Q: What does LAK on r2SCAN geometries give for an In atom (bonded to 5 O; 3.73 Å from the defect) at an O vacancy holding two H (charge 0; as two H on metals; the missing O was bonded to 4 In; nearest metals In at 1.8 Å, In at 2.4 Å, In at 2.5 Å, In at 3.1 Å and In at 3.7 Å) in In2O3 in the amorphous phase (remark: such values missed their lab check, which had only other elements; a learned potential made the glass; the sign means little, as η is near 1)?
A: The quadrupole coupling constant C_Q of ¹¹⁵In is 154 MHz.

Task: estimate the r²SCAN result for an In atom (bonded to 5 O; 3.26 Å from the defect) at interstitial H (charge -1; as a hydroxyl; nearest metals Ga at 2.5 Å, In at 2.6 Å, In at 2.9 Å, Ga at 2.9 Å and In at 3.0 Å) in a-InGaZnO4 (low density, 5.24 g/cc) (remark: such values missed their lab check, which had only other elements; a learned potential made the glass; metals trap two of the electrons, and in HSE06 such forms are almost never as stable as charge +1; includes a lasting rearrangement of the glass).
Answer: quadrupole coupling constant C_Q of ¹¹⁵In 142 MHz and electric-field-gradient (EFG) asymmetry η 0.41